First-principles data

1. Ca4TiN4 (P-1), Al(Ti) defect: r2SCAN with HSE06 band edges zero-phonon line (ZPL) for electron capture at q = 0 1.80 eV, E_rel (e⁻ capture at q = 0) 0.56 eV, average phonon energy ⟨ħω⟩ for electron trapping at a defect of charge 0 55 meV, lower limit on the Huang–Rhys factor for electron capture by a center of charge 0 10.3, classical NMP barrier (e⁻ capture, initial charge state 0) 0.69 eV, luminescence band maximum for radiative capture of an electron by the defect with charge 0 1.24 eV
2. HfO2, Mg migration by the vacancy mechanism, polar orthorhombic, on Hf's site, paired with a vacancy of Hf, charge -6: DFT-r2SCAN (remark: The guest and the vacancy have formal charges of one sign, so they may repel, and be kept together only by the definition; this method missed its lab check) migration energy barrier in the [0 0 1] direction 2.38 eV
3. BiI3 (P-31m), I vacancy: r2SCAN+rVV10 with HSE06 band edges (remark: further charges may be stable) zero-phonon energy for hole capture at a centre of charge -1 1.61 eV, reorganisation energy λ for hole capture by a centre of charge -1 0.56 eV, average phonon energy ⟨ħω⟩ for hole trapping at a defect of charge -1 9 meV, Huang–Rhys factor (lower bound) for hole capture in the -1 charge state 62.0, classical NMP hole-capture barrier (initial charge state -1) 0.49 eV, free-to-bound emission peak (radiative hole capture, initial q = -1) 1.05 eV
4. Cu2ScGaO4 (P-3m1), V(O) defect, Wyckoff position 2d (1/3, 2/3, 0.42): r2SCAN with HSE06 band edges (remark: further charges may be stable) zero-phonon line (ZPL) for electron capture at q = +1 1.76 eV, E_rel (e⁻ capture at q = +1) 0.56 eV, average phonon energy ⟨ħω⟩ for electron trapping at a defect of charge +1 35 meV, lower limit on the Huang–Rhys factor for electron capture by a center of charge +1 16.0, classical NMP barrier (e⁻ capture, initial charge state +1) 0.64 eV, luminescence band maximum for radiative capture of an electron by the defect with charge +1 1.20 eV